DFT results

crystal & system & functional & remark & result \\
\hline
amorphous Ga-Zn oxide (Ga:Zn = 1:1) & Zn atom (bonded to 5 O at 1.93 to 2.28 Å), defect-free, quenched sample 5 & r2SCAN & such values missed their lab check; a learned potential made the glass & C_Q (e²qQ/h) of ⁶⁷Zn 20.1 MHz; asymmetry parameter η of the electric field gradient tensor 0.51 \\
a-In–Ga–Zn–O with cation ratio In:Ga:Zn = 1:1:4 & Zn atom (bonded to 4 O; 3.25 Å from the defect) at interstitial H (charge +1; as a hydroxyl; nearest metals Zn at 2.4 Å, In at 2.5 Å, Zn at 2.5 Å, In at 2.6 Å and Zn at 2.7 Å) & r2SCAN & such values missed their lab check; a learned potential made the glass; includes a lasting rearrangement of the glass & C_Q (e²qQ/h) of ⁶⁷Zn 36.6 MHz; asymmetry parameter η of the electric field gradient tensor 0.39 \\
a-In–Ga–Zn–O with cation ratio In:Ga:Zn = 2:1:3 & Zn atom (bonded to 4 O at 1.93 to 2.08 Å), defect-free, melt-quenched sample 7 & HSE06 on r2SCAN geometries & such values missed their lab check; a learned potential made the glass & C_Q (e²qQ/h) of ⁶⁷Zn 25.5 MHz \\
amorphous In-Zn oxide (In:Zn = 1:2) & Zn atom (bonded to 4 O; 3.19 Å from the defect) at interstitial H (charge -1; as H on metal; nearest metals Zn at 1.8 Å, In at 2.0 Å, Zn at 2.8 Å, Zn at 3.0 Å and In at 3.0 Å) & r2SCAN & such values missed their lab check; a learned potential made the glass; usually not the lowest form at this charge & C_Q (e²qQ/h) of ⁶⁷Zn 18.5 MHz; asymmetry parameter η of the electric field gradient tensor 0.33 \\
a-In–Ga–Zn–O with cation ratio In:Ga:Zn = 10:1:1 & Zn atom (bonded to 4 O; to 5 O without the defect; 2.92 Å from the defect) at an O vacancy (charge +2; the missing O was bonded to 2 In and 1 Ga; nearest metals Ga at 2.1 Å, In at 2.4 Å, In at 2.4 Å, Zn at 2.9 Å and In at 3.5 Å) & r2SCAN & such values missed their lab check; a learned potential made the glass & C_Q (e²qQ/h) of ⁶⁷Zn 17.2 MHz; asymmetry parameter η of the electric field gradient tensor 0.60 \\
a-In–Ga–Zn–O with cation ratio In:Ga:Zn = 1:2:1 & Zn atom (bonded to 4 O at 1.89 to 2.00 Å), defect-free, melt-quenched sample 7 & HSE06 on r2SCAN geometries & such values missed their lab check; a learned potential made the glass & C_Q (e²qQ/h) of ⁶⁷Zn 38.7 MHz \\
a-In–Ga–Zn–O with cation ratio In:Ga:Zn = 1:3:6 & Zn atom (bonded to 5 O; 2.66 Å from the defect) at an O vacancy holding one H (charge +1; as H on metal; the missing O was bonded to 1 Ga and 3 Zn; nearest metals Zn at 1.6 Å, Ga at 2.3 Å, Zn at 2.5 Å, Ga at 3.0 Å and Zn at 3.2 Å) & LAK on r2SCAN geometries & such values missed their lab check; a learned potential made the glass & C_Q (e²qQ/h) of ⁶⁷Zn 16.2 MHz \\
amorphous gallium zinc oxide with an atomic Ga:Zn ratio of 1:2 & Zn atom (bonded to 4 O; 3.99 Å from the defect) at an O vacancy with one H 4.0 Å away (charge -1; as H on metal; the missing O was bonded to 1 Ga and 2 Zn; the metals nearest to the vacant site are Zn at 1.4 Å, Zn at 1.7 Å, Ga at 2.1 Å, Ga at 3.1 Å and Zn at 3.2 Å) & HSE06 on r2SCAN geometries & such values missed their lab check; a learned potential made the glass; metals trap two of the electrons, and in HSE06 such forms are almost never as stable as charge +1 & C_Q (e²qQ/h) of ⁶⁷Zn 22.6 MHz \\
amorphous gallium zinc oxide with an atomic Ga:Zn ratio of 2:1 & Zn atom (bonded to 3 O and 1 H; to 5 O without the defect; 1.91 Å from the defect) at an O vacancy holding one H (charge +1; as H on metal; the missing O was bonded to 2 Ga and 2 Zn; nearest metals Ga at 2.2 Å, Zn at 2.4 Å, Ga at 2.4 Å, Zn at 2.6 Å and Ga at 3.5 Å) & r2SCAN & such values missed their lab check; a learned potential made the glass & C_Q (e²qQ/h) of ⁶⁷Zn 28.4 MHz; asymmetry parameter η of the electric field gradient tensor 0.59 \\
amorphous Ga-Zn oxide (Ga:Zn = 5:1) & Zn atom (bonded to 4 O at 1.95 to 2.00 Å), defect-free, quenched sample 8 & HSE06 on r2SCAN geometries & such values missed their lab check; a learned potential made the glass & C_Q (e²qQ/h) of ⁶⁷Zn 14.0 MHz \\
amorphous indium zinc oxide with an atomic In:Zn ratio of 1:1 & Zn atom (bonded to 5 O; to 4 O without the defect; 2.51 Å from the defect) at interstitial H (charge -1; as a hydroxyl; nearest metals Zn at 2.5 Å, Zn at 2.5 Å, In at 2.6 Å, In at 2.9 Å and In at 3.1 Å) & LAK on r2SCAN geometries & such values missed their lab check; a learned potential made the glass; it may ionize in a larger cell; metals trap two of the electrons, and in HSE06 such forms are almost never as stable as charge +1; includes a lasting rearrangement of the glass & C_Q (e²qQ/h) of ⁶⁷Zn -19.3 MHz \\
amorphous indium zinc oxide with an atomic In:Zn ratio of 1:5 & Zn atom (bonded to 4 O; 3.95 Å from the defect) at an O vacancy holding one H (charge +1; as H on metal; the missing O was bonded to 1 In and 3 Zn; nearest metals In at 2.0 Å, Zn at 2.1 Å, Zn at 2.3 Å, Zn at 3.1 Å and Zn at 3.2 Å) & HSE06 on r2SCAN geometries & such values missed their lab check; a learned potential made the glass & C_Q (e²qQ/h) of ⁶⁷Zn 21.5 MHz \\
amorphous gallium zinc oxide with an atomic Ga:Zn ratio of 1:5 & Zn atom (bonded to 4 O; 2.47 Å from the defect) at an O vacancy with one H 2.5 Å away (charge -1; as H on metal; the missing O was bonded to 1 Ga and 3 Zn; the metals nearest to the vacant site are Ga at 1.6 Å, Zn at 1.6 Å, Zn at 1.7 Å, Zn at 2.5 Å and Ga at 3.2 Å) & r2SCAN & such values missed their lab check; a learned potential made the glass; metals trap two of the electrons, and in HSE06 such forms are almost never as stable as charge +1 & C_Q (e²qQ/h) of ⁶⁷Zn 32.8 MHz; asymmetry parameter η of the electric field gradient tensor 0.64 \\
a-In–Ga–Zn–O with cation ratio In:Ga:Zn = 2:1:2 & Zn atom (bonded to 4 O; 3.57 Å from the defect) at an O vacancy (charge 0; the missing O was bonded to 1 Ga and 3 Zn; nearest metals Zn at 1.2 Å, Ga at 1.9 Å, Zn at 2.3 Å, Zn at 2.6 Å and Zn at 3.6 Å) & r2SCAN & such values missed their lab check; a learned potential made the glass; the sign means little, as η is near 1 & C_Q (e²qQ/h) of ⁶⁷Zn 22.5 MHz; asymmetry parameter η of the electric field gradient tensor 1 \\
a-In–Ga–Zn–O with cation ratio In:Ga:Zn = 5:1:6 & Zn atom (bonded to 5 O at 2.02 to 2.35 Å), defect-free, melt-quenched sample 5 & r2SCAN & such values missed their lab check; a learned potential made the glass; the sign means little, as η is near 1 & C_Q (e²qQ/h) of ⁶⁷Zn -13.8 MHz; asymmetry parameter η of the electric field gradient tensor 0.99 \\
amorphous In-Zn oxide (In:Zn = 1:3) & Zn atom (bonded to 4 O at 1.94 to 2.10 Å) (the higher in coupling of 2 such), defect-free, quenched sample 5 & r2SCAN & such values missed their lab check; a learned potential made the glass & C_Q (e²qQ/h) of ⁶⁷Zn -19.7 MHz; asymmetry parameter η of the electric field gradient tensor 0.63 \\
a-InGaZnO$_4$ (cooling rate 3 K/ps) & Zn atom (bonded to 5 O at 1.96 to 2.23 Å), defect-free, melt-quenched sample 6 & HSE06 on r2SCAN geometries & such values missed their lab check; a learned potential made the glass & C_Q (e²qQ/h) of ⁶⁷Zn -15.0 MHz \\
a-In–Ga–Zn–O with cation ratio In:Ga:Zn = 1:1:2 & Zn atom (bonded to 4 O; 3.89 Å from the defect) at interstitial H (charge -1; as a hydroxyl; nearest metals Zn at 2.4 Å, In at 2.6 Å, In at 2.7 Å, Ga at 2.9 Å and Zn at 2.9 Å) & r2SCAN & such values missed their lab check; a learned potential made the glass; it may ionize in a larger cell; metals trap two of the electrons, and in HSE06 such forms are almost never as stable as charge +1; includes a lasting rearrangement of the glass & C_Q (e²qQ/h) of ⁶⁷Zn -28.4 MHz; asymmetry parameter η of the electric field gradient tensor 0.58 \\
amorphous In-Zn oxide (In:Zn = 2:1) & Zn atom (bonded to 4 O; to 5 O without the defect; 2.35 Å from the defect) at an O vacancy holding two H (charge 0; as two H on metals; the missing O was bonded to 1 In and 2 Zn; nearest metals Zn at 2.0 Å, In at 2.1 Å, Zn at 2.3 Å, In at 3.4 Å and In at 3.4 Å) & r2SCAN & such values missed their lab check; a learned potential made the glass & C_Q (e²qQ/h) of ⁶⁷Zn 35.9 MHz; asymmetry parameter η of the electric field gradient tensor 0.58 \\
a-In–Ga–Zn–O with cation ratio In:Ga:Zn = 1:4:1 & Zn atom (bonded to 4 O; 3.22 Å from the defect) at an O vacancy holding two H (charge +2; as one H on metal and a hydroxyl; the missing O was bonded to 2 Ga and 1 Zn; nearest metals Ga at 1.9 Å, Ga at 2.2 Å, Zn at 2.6 Å, Ga at 3.0 Å and Ga at 3.6 Å) & HSE06 on r2SCAN geometries & such values missed their lab check; a learned potential made the glass; the sign means little, as η is near 1 & C_Q (e²qQ/h) of ⁶⁷Zn -19.1 MHz \\
a-In–Ga–Zn–O with cation ratio In:Ga:Zn = 3:1:1 & Zn atom (bonded to 3 O at 1.88 to 1.94 Å), defect-free, melt-quenched sample 5 & HSE06 on r2SCAN geometries & such values missed their lab check; a learned potential made the glass & C_Q (e²qQ/h) of ⁶⁷Zn 48.8 MHz \\